Relaxed structures from a DFT study of the step O-H* + TiCl4 → O-TiCl3* + HCl on amorphous InGaZnO4 with 6.9 OH per nm²

They can include metastable forms, forms that only their symmetry keeps from distorting, and reference structures, such as a clean host or a free molecule. Many lattices were held, and may come from another functional. Learned potentials proposed many of the starting structures, and made any amorphous part.

A slab (3 Cl, 12 Ga, 13 H, 12 In, 55 O, 1 Ti and 12 Zn atoms), relaxed in r2SCAN+rVV10 with the first 49 atoms held:
108
Lattice="10.829 0 0 0.3179 10.7511 0 0 0 24" pbc="T T F"
H 6.159 1.301 4.788
H 9.985 6.903 4.75
O 6.706 1.677 5.482
H 1.831 8.44 5.487
O 10.09 6.826 5.7
O 8.868 9.608 5.8
H 6.772 5.285 5.884
O 2.513 8.651 6.131
H 3.297 10.146 6.311
O 6.423 4.947 6.713
Zn 3.717 7.121 6.652
Zn 6.086 3.032 6.78
O 2.601 5.678 6.766
Zn 0.766 6.134 6.838
Ga 9.493 8.29 6.821
In 7.698 0.346 6.874
O 3.888 10.652 6.912
O 5.386 7.717 7.192
O 0.259 7.92 7.801
O 4.489 2.702 7.864
Ga 4.83 9.322 7.923
O 7.258 2.042 8.019
O 1.716 3.176 7.993
Zn 1.709 9.127 7.986
H 9.552 5.044 8.146
O 6.345 10.305 8.126
In 2.622 1.39 8.152
O 10.501 5.272 8.197
O 8.415 7.617 8.2
In 3.377 4.463 8.328
In 6.727 6.307 8.395
O 9.246 10.389 8.537
O 0.994 0.127 8.631
O 3.435 8.629 8.993
In 5.629 1.426 9.35
O 4.987 5.459 9.332
Ga 10.218 0.599 9.431
O 8.09 4.944 9.369
O 9.913 2.411 9.484
Zn 8.079 2.971 9.499
In 7.68 9.351 9.533
In 0.573 3.853 9.64
In 10.23 7.105 9.588
O 3.678 0.929 9.87
O 2.184 5.177 9.933
Zn 4.381 7.154 10.131
O 6.287 7.765 10.135
O 6.467 2.804 10.714
Zn 2.419 8.977 10.718
O 0.556 8.522 10.627
O 6.586 0.07 10.746
O 1.532 2.356 10.873
Zn 5.66 4.557 11.04
O 10.4 5.539 10.963
Ga 8.675 4.981 11.193
O 8.759 8.32 11.212
O 9.947 0.353 11.277
Ga 2.889 1.192 11.618
O 3.303 7.317 11.649
Ga 7.11 7.54 11.824
Ga 10.277 9.345 11.852
O 8.913 3.311 11.964
In 2.307 5.424 12.03
O 7.176 5.711 11.998
O 3.044 10.11 12.073
In 10.756 2.176 12.228
In 6.53 1.256 12.376
O 4.28 4.631 12.438
O 4.445 1.656 12.635
Zn 4.066 8.609 12.915
O 5.981 8.439 12.965
O 1.652 1.355 13.223
O 0.987 4.055 13.292
Ga 4.718 3.239 13.539
O 1.255 6.625 13.476
O 10.762 9.663 13.603
O 6.598 2.956 13.767
Ga 8.406 3.37 13.774
O 7.315 0.043 13.941
H 1.798 7.315 13.923
Zn 1.845 10.331 13.956
O 9.702 2.084 14.192
O 8.416 7.956 14.306
Ga 7.011 9.13 14.334
O 9.14 4.925 14.381
O 2.796 8.697 14.424
Zn 9.158 0.31 14.55
Ga 0.239 5.367 14.494
H 6.219 5.811 14.589
In 1.556 2.568 14.887
O 3.652 3.186 15.073
Zn 10.328 8.454 15.053
Ga 8.538 6.407 15.341
H 3.125 8.596 15.323
O 6.648 5.964 15.445
H 3.687 4.026 15.564
O 10.395 6.694 15.693
O 1.397 0.679 15.779
O 5.932 8.753 15.829
O 0.979 4.287 15.931
Cl 3.8 6.261 16.01
O 9.97 10.067 16.156
H 0.628 0.452 16.321
Ti 5.75 7.281 16.698
H 0.641 4.421 16.821
H 9.353 9.954 16.886
Cl 7.989 6.994 17.593
Cl 5.025 7.803 18.737

A slab (3 Cl, 12 Ga, 13 H, 12 In, 55 O, 1 Ti and 12 Zn atoms), relaxed in rev-vdW-DF2 with the first 49 atoms held:
108
Lattice="10.829 0 0 0.3179 10.7511 0 0 0 24" pbc="T T F"
H 6.159 1.301 4.788
H 9.985 6.903 4.75
O 6.706 1.677 5.482
H 1.831 8.44 5.487
O 10.09 6.826 5.7
O 8.868 9.608 5.8
H 6.772 5.285 5.884
O 2.513 8.651 6.131
H 3.297 10.146 6.311
O 6.423 4.947 6.713
Zn 3.717 7.121 6.652
Zn 6.086 3.032 6.78
O 2.601 5.678 6.766
Zn 0.766 6.134 6.838
Ga 9.493 8.29 6.821
In 7.698 0.346 6.874
O 3.888 10.652 6.912
O 5.386 7.717 7.192
O 0.259 7.92 7.801
O 4.489 2.702 7.864
Ga 4.83 9.322 7.923
O 7.258 2.042 8.019
O 1.716 3.176 7.993
Zn 1.709 9.127 7.986
H 9.552 5.044 8.146
O 6.345 10.305 8.126
In 2.622 1.39 8.152
O 10.501 5.272 8.197
O 8.415 7.617 8.2
In 3.377 4.463 8.328
In 6.727 6.307 8.395
O 9.246 10.389 8.537
O 0.994 0.127 8.631
O 3.435 8.629 8.993
In 5.629 1.426 9.35
O 4.987 5.459 9.332
Ga 10.218 0.599 9.431
O 8.09 4.944 9.369
O 9.913 2.411 9.484
Zn 8.079 2.971 9.499
In 7.68 9.351 9.533
In 0.573 3.853 9.64
In 10.23 7.105 9.588
O 3.678 0.929 9.87
O 2.184 5.177 9.933
Zn 4.381 7.154 10.131
O 6.287 7.765 10.135
O 6.467 2.804 10.714
Zn 2.419 8.977 10.718
O 0.55 8.523 10.648
O 6.558 0.054 10.772
O 1.534 2.369 10.924
O 10.412 5.534 10.985
Zn 5.638 4.556 11.076
Ga 8.673 4.974 11.215
O 8.754 8.319 11.243
O 9.937 0.359 11.297
Ga 2.904 1.195 11.648
O 3.301 7.311 11.663
Ga 7.096 7.54 11.848
Ga 10.282 9.347 11.898
O 8.912 3.311 12.031
O 7.167 5.703 12.03
In 2.274 5.419 12.062
O 3.038 10.106 12.094
In 10.762 2.169 12.293
In 6.55 1.255 12.407
O 4.272 4.641 12.492
O 4.454 1.652 12.684
Zn 4.066 8.607 12.942
O 5.982 8.416 13.034
O 1.667 1.349 13.298
O 0.993 4.058 13.376
O 1.23 6.645 13.53
Ga 4.714 3.242 13.602
O 10.757 9.668 13.666
O 6.601 2.946 13.827
Ga 8.41 3.382 13.859
O 7.296 0.039 14.016
H 1.808 7.327 13.979
Zn 1.855 10.327 14.049
O 9.712 2.085 14.278
O 8.414 7.958 14.45
Ga 6.989 9.119 14.431
O 9.137 4.933 14.504
O 2.803 8.664 14.472
Zn 9.13 0.314 14.649
Ga 0.252 5.373 14.597
H 6.18 5.821 14.769
In 1.577 2.559 14.982
Zn 10.342 8.456 15.135
O 3.685 3.196 15.173
H 3.159 8.553 15.372
Ga 8.53 6.406 15.497
O 6.624 5.963 15.631
H 3.717 4.051 15.661
O 10.412 6.698 15.824
O 1.453 0.658 15.891
O 5.905 8.765 15.944
O 1.023 4.293 16.045
Cl 3.775 6.282 16.273
O 10.03 10.096 16.257
H 0.643 0.429 16.397
H 0.606 4.371 16.92
Ti 5.743 7.32 16.88
H 9.413 9.969 16.999
Cl 7.993 7.006 17.762
Cl 5.077 7.931 18.92

A slab (3 Cl, 12 Ga, 13 H, 12 In, 55 O, 1 Ti and 12 Zn atoms), relaxed in PBEsol with the first 49 atoms held:
108
Lattice="10.829 0 0 0.3179 10.7511 0 0 0 24" pbc="T T F"
H 6.159 1.301 4.788
H 9.985 6.903 4.75
O 6.706 1.677 5.482
H 1.831 8.44 5.487
O 10.09 6.826 5.7
O 8.868 9.608 5.8
H 6.772 5.285 5.884
O 2.513 8.651 6.131
H 3.297 10.146 6.311
O 6.423 4.947 6.713
Zn 3.717 7.121 6.652
Zn 6.086 3.032 6.78
O 2.601 5.678 6.766
Zn 0.766 6.134 6.838
Ga 9.493 8.29 6.821
In 7.698 0.346 6.874
O 3.888 10.652 6.912
O 5.386 7.717 7.192
O 0.259 7.92 7.801
O 4.489 2.702 7.864
Ga 4.83 9.322 7.923
O 7.258 2.042 8.019
O 1.716 3.176 7.993
Zn 1.709 9.127 7.986
H 9.552 5.044 8.146
O 6.345 10.305 8.126
In 2.622 1.39 8.152
O 10.501 5.272 8.197
O 8.415 7.617 8.2
In 3.377 4.463 8.328
In 6.727 6.307 8.395
O 9.246 10.389 8.537
O 0.994 0.127 8.631
O 3.435 8.629 8.993
In 5.629 1.426 9.35
O 4.987 5.459 9.332
Ga 10.218 0.599 9.431
O 8.09 4.944 9.369
O 9.913 2.411 9.484
Zn 8.079 2.971 9.499
In 7.68 9.351 9.533
In 0.573 3.853 9.64
In 10.23 7.105 9.588
O 3.678 0.929 9.87
O 2.184 5.177 9.933
Zn 4.381 7.154 10.131
O 6.287 7.765 10.135
O 6.467 2.804 10.714
Zn 2.419 8.977 10.718
O 0.558 8.522 10.626
O 6.568 0.065 10.751
O 1.528 2.353 10.892
Zn 5.672 4.566 11.048
O 10.406 5.538 10.962
Ga 8.68 4.978 11.191
O 8.756 8.321 11.218
O 9.944 0.356 11.278
Ga 2.895 1.187 11.625
O 3.298 7.311 11.642
Ga 7.104 7.536 11.827
Ga 10.284 9.349 11.848
O 8.921 3.323 11.99
In 2.311 5.404 12.038
O 7.183 5.708 12.002
O 3.055 10.099 12.079
In 10.761 2.171 12.254
In 6.531 1.245 12.387
O 4.297 4.638 12.445
O 4.447 1.651 12.652
Zn 4.072 8.598 12.905
O 5.98 8.401 13.005
O 1.662 1.328 13.241
O 0.987 4.028 13.321
Ga 4.726 3.239 13.541
O 1.303 6.575 13.522
O 10.769 9.643 13.604
O 6.603 2.93 13.783
Ga 8.409 3.362 13.801
H 1.846 7.315 13.937
O 7.303 0.013 13.96
Zn 1.854 10.311 13.999
O 9.687 2.051 14.197
O 8.421 7.933 14.371
O 2.779 8.631 14.401
Ga 7.009 9.1 14.377
Zn 9.143 0.277 14.543
O 9.147 4.884 14.483
Ga 0.265 5.339 14.543
H 6.196 5.813 14.741
In 1.597 2.547 14.906
O 3.677 3.225 15.089
Zn 10.331 8.437 15.054
H 3.118 8.459 15.3
Ga 8.55 6.386 15.417
H 3.685 4.096 15.553
O 6.661 5.957 15.591
O 10.419 6.685 15.726
O 1.429 0.653 15.803
O 5.968 8.761 15.903
O 1.041 4.267 15.976
O 10.065 10.085 16.15
Cl 3.839 6.306 16.21
H 0.586 0.414 16.253
H 0.607 4.321 16.844
Ti 5.808 7.318 16.826
H 9.466 9.98 16.909
Cl 8.048 7.011 17.675
Cl 5.161 7.891 18.867
